Q: What does PBE give for B substituting for Si in Ge3Si3N8 (P-6) (1 in 6) (remark: doubtful: the moment doesn't fit the electron count, so bands are partly filled on this k-mesh)?
A: The net spin magnetization integrated over the cell is 0.852 Bohr magnetons and the largest single-site spin moment (m_max) is 0.067 Bohr magnetons.

Q: What does PBEsol give for boron replacing silicon (B_Si) in zirconium(IV) silicate (F-43m) (1-in-4 replacement)?
A: The net spin magnetization integrated over the cell is 1 Bohr magnetons and the largest single-site spin moment (m_max) is 0.172 Bohr magnetons.

Q: What does r2SCAN give for Sb substituting for Te (site 2 of 3) in Be2Zn3Se2Te3 (Cm) (1 in 9) (remark: doubtful: the moment doesn't fit the electron count, so bands are partly filled on this k-mesh)?
A: The net spin magnetization integrated over the cell is 0.556 Bohr magnetons and the largest single-site spin moment (m_max) is 0.077 Bohr magnetons.

Task: estimate the mBJ result for a neutral fluorine interstitial (F_i) in α-lithium metaaluminate (R-3m) (28-atom host supercell).
Answer: net spin magnetization integrated over the cell 1 Bohr magnetons and largest single-site spin moment (m_max) 0.524 Bohr magnetons